DFT results

## a-Si₃N₄ (F: 4.3 nm⁻², NH: 4.3 nm⁻²), reaction Ru(dmbd)(CO)3 → Ru(dmbd)(CO)2* + CO (Ru(dmbd)(CO)3 = tricarbonyl(2,3-dimethylbutadiene)ruthenium), supercell area of 1.16 nm²
HSE06-D3(BJ)//r²SCAN+rVV10 results
remark: not checked against measurements; its edge-sharing tetrahedra may be unusually reactive; one patch of a glass that a learned potential made; the slab has a lower form
reaction energy (from the separated reactants to the separated products): 0.58 eV